Computed values

| Compound | Symmetry | System | lab value | Theory | Result |
|---|---|---|---|---|---|
| Ti2Ta2GeSi | P4mm | neutral krypton at an interstitial site, 24 atoms per supercell | - | PBEsol | DOS near EF (about ±0.4 eV) 0.568 states/eV per atom |
| 2H-WSe2 | - | chromium atom occupying a tungsten lattice site, 1 out of 8 | undoped WSe2 (P63/mmc): band gap = 1.2 eV (indirect) | DD-r2SCANH | calculated maximum gap around the Fermi energy 1.172 eV; calculated ε(lowest unoccupied) − ε(highest occupied) 1.172 eV |
| ZrFeZn4 | F-43m | neutral zirconium vacancy defect, 24 atoms per supercell | - | r²SCAN | average outward movement of the atoms coordinating the defect site -0.027 Å; displacement d_max of the most displaced host atom 0.041 Å |
| Fr2ZnSe2 | Ibam | neutral Se vacancy, 30-atom cell, from the pure elements | - | r²SCAN | formation energy 3.74 eV |